Calculated properties

With DFT-PBEsol, we obtain for INa$_{2}$O$_{6}$Sc(11$\bar{2}$0) surface (space group R$\bar{3}$, rhombohedral) (t$_{film}$ = 5.5 Å) a surface energy of 1.2 J/m2. With vdW-DF3-opt2, we obtain for Nb$_{2}$Ru$_{3}$Ti(10$\bar{1}$0) surface (space group P$\bar{3}$m1, trigonal) (t$_{film}$ = 11.4 Å) (remark: doubtful: it includes the strain energy of another functional's geometry) a surface energy of 2.6 J/m2. Calculations on AlAu$_{4}$(010) surface (space group Cmmm, orthorhombic) (t$_{film}$ = 9.7 Å) with DFT-r2SCAN yield a surface energy of 1.0 J/m2. With DFT-PBEsol, we obtain for SiTaV(001) surface (space group Pnma, orthorhombic) (t$_{film}$ = 11.8 Å) a surface energy of 3.1 J/m2. Calculations on Ag$_{2}$AuSe$_{4}$Si(100) surface (space group I$\bar{4}$2m, tetragonal) (t$_{film}$ = 5.8 Å) with DFT-r2SCAN yield a surface energy of 0.3 J/m2. Calculations on the (100) surface of bismuth cobaltite (BiCoO$_{3}$) (space group Pnma, orthorhombic) (t$_{film}$ = 10.9 Å) with DFT-PBEsol yield a surface energy of 0.9 J/m2. Calculations on CoGaRuV(110) surface (space group P4mm, tetragonal) (t$_{film}$ = 6.3 Å) with rev-vdW-DF2 (remark: doubtful: it includes the strain energy of another functional's geometry) yield a surface energy of 2.0 J/m2. With DFT-PBEsol, we obtain for Cu$_{2}$S$_{3}$SeSiZn(010) surface (space group Cm, monoclinic) (t$_{film}$ = 7.4 Å) a surface energy of 0.6 J/m2. With HISS, we obtain for Hf$_{2}$MoPd(110) surface (space group P4/mmm, tetragonal) (t$_{film}$ = 4.7 Å) (remark: doubtful: it includes the strain energy of another functional's geometry) a surface energy of 2.2 J/m2. With GAM, we obtain for AgPS$_{4}$Zn(100) surface (space group I$\bar{4}$, tetragonal) (t$_{film}$ = 8.5 Å) (remark: doubtful: it includes the strain energy of another functional's geometry) a surface energy of 0.2 J/m2. Calculations on Cl$_{2}$K(010) surface (space group C2/m, monoclinic) (t$_{film}$ = 4.3 Å) with DFT-HSE06 yield a surface energy of 0.2 J/m2. With HSE03, we obtain for AlHf$_{5}$Pb$_{2}$(101) surface (space group I4/mcm, tetragonal) (t$_{film}$ = 12.3 Å) (remark: doubtful: it includes the strain energy of another functional's geometry) a surface energy of 1.6 J/m2. Calculations on Nb$_{2}$Si$_{2}$W(101) surface (space group P4/mbm, tetragonal) (t$_{film}$ = 9.3 Å) with DFT-HSE06 (remark: doubtful: it includes the strain energy of another functional's geometry) yield a surface energy of 2.6 J/m2. With HSE12, we obtain for CrIr$_{2}$(001) surface (space group Cmcm, orthorhombic) (t$_{film}$ = 4.2 Å) (remark: doubtful: it includes the strain energy of another functional's geometry) a surface energy of 2.8 J/m2. With DFT-r2SCAN, we obtain for CuInNbRh(110) surface (space group F$\bar{4}$3m, cubic) (t$_{film}$ = 8.9 Å) a surface energy of 1.7 J/m2. Calculations on Cl$_{6}$LaNa$_{3}$(10$\bar{1}$0) surface (space group R$\bar{3}$, rhombohedral) (t$_{film}$ = 8.1 Å) with DFT-r2SCAN (remark: doubtful: the cell, or its vacuum, may be too small for this result) yield a surface energy of 0.2 J/m2. Calculations on the (010) surface of Ti5TaCo6 (space group Cmmm) (12.5 Å film) with DFT-r2SCAN (remark: doubtful) yield a surface energy of 2.3 J/m2. With DFT-PBEsol, we obtain for the (10-10) surface of Mg2Ga (space group R32) (7.7 Å film) a surface energy of 0.7 J/m2. Calculations on BPd$_{2}$(010) surface (space group Pnnm, orthorhombic) (t$_{film}$ = 10.2 Å) with DFT-r2SCAN yield a surface energy of 1.7 J/m2. Calculations on MoO$_{6}$V$_{2}$(001) surface (space group P4$_{2}$/mnm, tetragonal) (t$_{film}$ = 16.5 Å) with DFT-HSE06 (remark: doubtful: it includes the strain energy of another functional's geometry) yield a surface energy of -1.4 J/m2. Calculations on the (110) surface of Au8Ag3Ga2 (space group Cmmm) (13.9 Å film) with DFT-PBEsol yield a surface energy of 0.9 J/m2. With mBEEF, we obtain for CaCl$_{6}$SbTl(11$\bar{2}$0) surface (space group P312, trigonal) (t$_{film}$ = 3.5 Å) (remark: doubtful: it includes the strain energy of another functional's geometry) a surface energy of 0.2 J/m2. With DFT-r2SCAN, we obtain for Rh$_{5}$SiZn$_{4}$(110) surface (space group P4/mmm, tetragonal) (t$_{film}$ = 4.2 Å) a surface energy of 1.9 J/m2. Calculations on the (100) surface of LuFe2Si2 (space group I4/mmm) (7.7 Å film) with HSE12s (remark: doubtful: it includes the strain energy of another functional's geometry) yield a surface energy of -0.7 J/m2.